DFT results

At the TM level, C₄HfNbTaTi (space group P-1) shows a density of states within about 0.4 eV of the Fermi level of 0.290 states/eV per atom.
At the HSE06 level, an Ir dopant on a Co site (next to 12 Co) in Co₇Ni (space group Fm-3m) (14.3% Ir substitution) shows a density of states within about 0.4 eV of the Fermi level of 0.323 states/eV per atom, a spin polarisation near the Fermi level of -54.43 %, a net spin moment of the cell of 14.44 μB and a largest spin moment on one atom of 2.203 μB.
According to rev-vdW-DF2, a W dopant on a Nb site in NbNi₅ (space group F-43m) (1 of 4 replaced) has a density of states within about 0.4 eV of the Fermi level of 0.898 states/eV per atom.
At the GGA-PBEsol level, Ga substituting for Sn in PdNiCuSn (space group I-4m2) (1 in 8) shows a density of states within about 0.4 eV of the Fermi level of 0.417 states/eV per atom.
At the WC level, AsBi₃Sc₈Te₄ (space group R-3m) shows a density of states within about 0.4 eV of the Fermi level of 0.544 states/eV per atom.
At the AM05 level, CoNiCu2 (space group P2/m) shows a density of states within about 0.4 eV of the Fermi level of 1.028 states/eV per atom, a spin polarisation near the Fermi level of -56.84 % and a largest spin moment on one atom of 1.456 μB.
At the PBEsol+SOC level, D022 NbPd₃ (space group I4/mmm) shows a density of states within about 0.4 eV of the Fermi level of 0.517 states/eV per atom.
According to MS1, a neutral H interstitial in BaIrGa2 (space group P63/mmc) (32-atom cell) has a density of states within about 0.4 eV of the Fermi level of 0.611 states/eV per atom.
According to HSE06, a Cu dopant on a Pt site in PtRh₇ (space group Fm-3m) (1 of 4 replaced) has a density of states within about 0.4 eV of the Fermi level of 0.919 states/eV per atom.
According to GGA-PBEsol, Cu4Zn8Sn (space group C2/m) has a density of states within about 0.4 eV of the Fermi level of 0.295 states/eV per atom.
At the LDA level, Au2Al (space group Pnma) shows a density of states within about 0.4 eV of the Fermi level of 0.223 states/eV per atom.
At the HSE06 level, an Ag dopant on a Mg site in MgRu₂Sc₃ (space group P4/mmm) (11.1% Ag substitution) shows a density of states within about 0.4 eV of the Fermi level of 0.477 states/eV per atom.
At the r²SCAN level, a neutral N monovacancy in NSi₃Zr₅ (space group P-31m) (cell size N_atoms = 54) shows a density of states within about 0.4 eV of the Fermi level of 0.443 states/eV per atom.
According to r2SCAN+rVV10, a neutral Co-on-Ni antisite (next to 8 Al, 2 Co and 4 Rh) in Al₇CoNi₃Rh₃ (space group P1) (cell size N_atoms = 28) has a density of states within about 0.4 eV of the Fermi level of 0.449 states/eV per atom.
According to rMS-RPBEl, Y6Pt13Ga4 (space group Im-3m) has a density of states within about 0.4 eV of the Fermi level of 0.353 states/eV per atom.
According to GGA-PBEsol, a Ga dopant on a Si site in BaSiZn (space group P6₃/mmc) (25% Ga substitution) has a density of states within about 0.4 eV of the Fermi level of 0.543 states/eV per atom.
At the OFR2 level, CoHfZr₂ (space group Cmc2₁) shows a density of states within about 0.4 eV of the Fermi level of 1.208 states/eV per atom.
At the HSE06 level, Ag₈Ni (space group I4/mmm) shows a density of states within about 0.4 eV of the Fermi level of 0.227 states/eV per atom.
At the GGA-PBEsol level, Cu2Fe2Co2SnGe3 (space group Pmm2) shows a density of states within about 0.4 eV of the Fermi level of 0.737 states/eV per atom, a spin polarisation near the Fermi level of -7.30 %, a shear modulus (Hill average) of 77.27 GPa, a Young's modulus (Hill average) of 199.7 GPa, a highest zone-centre vibration of the computed cell of 326.7 cm⁻¹ and a largest spin moment on one atom of 0.800 μB.
At the GGA-PBEsol level, CGe₅Si₆ (space group Pm) shows a density of states within about 0.4 eV of the Fermi level of 0.099 states/eV per atom.
According to HSE06, a neutral Sn vacancy in MgCu2SnTe4 (space group P-42m) (32-atom cell) has a density of states within about 0.4 eV of the Fermi level of 0.376 states/eV per atom.
According to LDA, As₃Sc₁₀Se₃ (space group P-62m) has a density of states within about 0.4 eV of the Fermi level of 0.736 states/eV per atom.
At the r²SCAN level, Hf substituting for Sc (15-fold site) in Sc2Ni12P7 (space group P-6) (1 in 4) shows a density of states within about 0.4 eV of the Fermi level of 0.494 states/eV per atom.
According to r2SCAN+rVV10, CuGa₆Sr (space group P4/mmm) has a density of states within about 0.4 eV of the Fermi level of 0.234 states/eV per atom.